DFT results

When an O atom (bonded to 1 Ga and 3 Zn; 3.22 Å from the defect) at an O vacancy with one H 2.9 Å away (charge -1; as H on metal; the missing O was bonded to 1 Ga and 3 Zn; the metals nearest to the vacant site are Zn at 1.7 Å, Ga at 1.7 Å, Zn at 1.7 Å, Zn at 2.6 Å and Zn at 2.9 Å) in amorphous indium gallium zinc oxide with an atomic ratio of In:Ga:Zn = 1:3:6 is calculated with LAK on r2SCAN geometries (remark: such values missed their lab check; a learned potential made the glass; metals trap two of the electrons, and in HSE06 such forms are almost never as stable as charge +1), the C_Q(¹⁷O) is 2.15 MHz. When the etch step (*Ge)(*Si)SiF2 + F(g) → (*Ge)SiF3 + *Si• (F• breaking the Si-Si back bond; once the site has reacted with 1 F2; Ge in place of one of the site's Si neighbours) on Si(100)-(2×1), with one F on each dimer atom (1.18 nm² cell) is calculated with r2SCAN+rVV10 (remark: this method missed its lab check on barriers; no saddle was found; semilocal DFT tends to lower or remove radicals' barriers; the path was followed in a higher electronic state), the activation energy from the initial state is 0.00 eV. When NH2 adsorbed on Mo(321) precovered with 14.4 NH per nm² (1.11 nm² cell) is calculated with rev-vdW-DF2 (remark: this method missed its lab check on clean surfaces; the search may have missed a lower arrangement of the layer), the energy of formation from NH3(g) and H2(g) is -1.32 eV and the ΔE_ads relative to the clean surface (positive = weaker adsorption) is 0.40 eV. We ran PBEsol on the band of the antisymmetric C-H stretch of CH3 bonded to Si (6 modes per cell) at the reacting site before the step O-SiMe3* + AlMe3 → O-AlMe2* + SiMe4 (earlier: SiMe3(NMe2) binds at O-H and loses NMe2 as HNMe2) on hydroxylated α-Al2O3(0001) (15.3 bridging OH/nm²) (supercell cross-section 1.4 nm²) (remark: such values missed their lab check in r2SCAN+rVV10) and found that its intensity-weighted centroid of the harmonic frequencies is 3024 cm^-1. When F on O's site in amorphous Ga-Zn oxide (Ga:Zn = 1:5) (at an O site originally bonded to Zn at 1.82 Å, Zn at 2.05 Å, Zn at 2.12 Å, Zn at 2.18 Å) is calculated with HSE06 (remark: a learned potential made the glass; not checked against measurements; one site in one model), the ΔE for filling V_O with ½F2 (q = 0 → +1, E_F = E_CBM, negative if favorable) is -4.22 eV. When the second intermediate in the aqueous cleavage of the Si-O bond of Si(OSiH3)2(CH3)-OSiH3 (a cluster model of a low-k organosilicate) by HF with H3O⁺ (3 further explicit waters, etchant at 1 mol/L, its parts already together, associative path; at this point: adduct) is calculated with B3LYP-D4/C-PCM, the Si–O(leaving group) distance is 2.025 Å, the interatomic distance between Si and F in the new bond is 1.731 Å and the angle subtended at the central atom by the added group and the leaving group is 175 deg. We ran r2SCAN molecular dynamics on one impact of a neutral 15 eV Ar atom on bare TiN(100) (incident along the normal, aimed at a point 0.1 Å from the highest atom, which is N, on a line that passes 0.10 Å from N at the top and 0.10 Å from Ti 2.2 Å below the top, slab at 0 K) (remark: not checked against measurements; one trajectory, not a mean) and found that its kinetic energy E_k of Ar after scattering from the surface is 4.85 eV, its E_f/E_i of the scattered Ar is 32.3 %, its polar emission angle of reflected argon, measured from the target normal is 13 deg and its deflection angle of the reflected Ar from its incoming direction is 167 deg. When Ge(110) with a full H monolayer, one per outermost Ge, plus 1.5 adsorbed O per nm² (1.36 nm^2 surface supercell) is calculated with r2SCAN+rVV10 (remark: this method missed its lab check on level shifts), the valence-band maximum (VBM) of the upper half-slab on the absolute vacuum scale is -4.69 eV and the LUMO level of the upper half of the slab relative to vacuum is -3.66 eV.